{"formula": "monoclinic HfO2", "sg": "P21/c", "case": "hafnium-site zirconium next to oxygen-site nitrogen, charge +2, spin 1/2, on the O site with 3 Hf at a mean 2.08 Å, about C1 symmetry, nucleus: Hf with 7 O at 2.06 to 2.28 Å, 3.09 Å from the atom with the most spin", "xc": "r2SCAN on HSE06 geometries", "remark": "the isotropic part lacks core polarization", "isotropic ¹⁷⁷Hf hyperfine coupling a [MHz]": 18.2, "axial ¹⁷⁷Hf hyperfine coupling b (A∥ = a + 2b) [MHz]": 1.54}